{"compound": "CoMnSe2", "space_group": "P-4m2", "method": "rVV10+SOC", "remark": "doubtful", "net magnetic moment [μB per atom]": 0.36}
{"compound": "MoPbF6", "space_group": "R-3", "method": "r2SCAN", "remark": "doubtful: it relaxed to a cell whose proportions differ from the given one's by over 8%", "lowest optical phonon at the zone centre (negative if imaginary) [cm⁻¹]": 70.73}
{"compound": "Ba2CN2BrI", "space_group": "Cm", "system": "at p = 1.5 GPa", "method": "SCAN", "computed band gap [eV]": 4.22}
{"compound": "AgLiS", "space_group": "F-43m", "method": "HSE06", "formation energy [eV per atom]": -0.77}
{"compound": "Y2AsN", "space_group": "P4/mmm", "system": "at 2.5 GPa", "method": "r2SCAN", "lattice constant a [Å]": 3.803, "lattice constant c [Å]": 5.412, "density [g/cm³]": 5.660, "mean distance to the nearest neighbour [Å]": 2.689, "shortest distance from As to its first shell of neighbours [Å]": 2.689, "longest distance from As to its first shell of neighbours [Å]": 2.706}
{"compound": "Bi2ZnTe", "space_group": "R3m", "method": "vdW-DF2", "volume [Å³ per atom]": 39.7}
{"compound": "HgSnSe2", "space_group": "P63mc", "method": "mBJ", "hole mass (harmonic mean over directions) [m_e]": 0.992}
{"compound": "Sn4S3Se3Te2", "space_group": "P3m1", "method": "r2SCAN+rVV10", "remark": "without LO-TO splitting", "highest zone-center phonon frequency [cm⁻¹]": 310}